Computed values

Ca3ZnTa4N4O8 in P-42m, No. 111 was studied in HSE06, where its density equals 7.611 g/cm³, its mean distance to the nearest neighbour equals 2.093 Å, its lattice constant a equals 5.422 Å, its lattice constant c equals 8.116 Å, its mean distance from Ca to its 8 nearest neighbours equals 2.579 Å and its mean distance from Zn to its 8 nearest neighbours equals 2.544 Å.